Computed values

Formula & Case & Method & Remark & Result \\
\hline
β-silicon nitride & N-on-Si antisite, net spin 1 μB at charge -4 and 0 μB at charge -5 & HISS & one charge is never the lowest (negative U); the same atoms are lower as another defect; an unsure charge correction; such values missed their lab check & lattice relaxation energy in charge state -4, starting from the relaxed structure of charge state -5 1.68 eV; HR factor, q = -4, starting at the q = -5 geometry 37; effective phonon energy ħΩ in charge state -4, along the -4/-5 configuration coordinate 41 meV; lattice relaxation energy in charge state -5, starting from the relaxed structure of charge state -4 1.43 eV; HR factor, q = -5, starting at the q = -4 geometry 29; effective phonon energy ħΩ in charge state -5, along the -4/-5 configuration coordinate 45 meV \\
methylated amorphous SiO2 (a model of SiOCH), with 2.8 Si-CH3 and 1.4 OH per nm² & diethyl disulfide adsorbed, 1.45 nm² cell & rev-vdW-DF2//r2SCAN+rVV10 & not checked against measurements; one patch of a glass that a learned potential made; the slab may have a lower form & adsorption energy for molecular (undissociated) adsorption, negative if favourable -0.71 eV \\
InGaZnO$_{4}$ in the amorphous state & O atom (bonded to 1 In and 2 Ga; 3.09 Å from the defect) at interstitial H (charge -1; as H on metal; nearest metals Ga at 1.8 Å, In at 2.0 Å, Zn at 2.3 Å, Ga at 2.9 Å and In at 3.2 Å) & LAK on r2SCAN geometries & such values missed their lab check; a learned potential made the glass; usually not the lowest form at this charge; includes a lasting rearrangement of the glass & nuclear quadrupole coupling constant C_Q of ¹⁷O 3.64 MHz \\
Al–Br pair (neutral atoms, isolated) & lowest electronic state found, head-on collision, by centre-of-mass energy & scalar-relativistic LDA & not checked against measurements & minimum approach distance at an energy of 1 eV 1.642 angstrom; minimum approach distance at an energy of 3 eV 1.584 angstrom; minimum approach distance at an energy of 10 eV 1.447 angstrom; minimum approach distance at an energy of 30 eV 1.242 angstrom; minimum approach distance at an energy of 100 eV 0.949 angstrom; minimum approach distance at an energy of 300 eV 0.707 angstrom \\